Calculated properties

FeCu3C6N6 in P-31m, -1% biaxial strain in the (11-20) plane | PET-OMat-S (machine-learned potential) | energy relative to the unstrained cell 0.528 meV/atom | mean in-plane stress, positive in tension -0.442 GPa
monoclinic Mn3AsCl2Br in #6, -1.5% biaxial strain in the (010) plane | SevenNet-0 (machine-learned potential) | energy relative to the unstrained cell 1.180 meV/atom | mean in-plane stress, positive in tension -0.411 GPa
cubic DyAgCu4 in #216, +2% biaxial strain in the (111) plane | GGA-PBEsol (remark: doubtful: the reference from which the result counts may be unsound) | energy relative to the unstrained cell -10.22 meV/atom
AgSb2F12 in P-1, -0.8% biaxial strain in the (001) plane | r2SCAN+D3(BJ) | energy relative to the unstrained cell 0.251 meV/atom | mean in-plane stress, positive in tension -0.284 GPa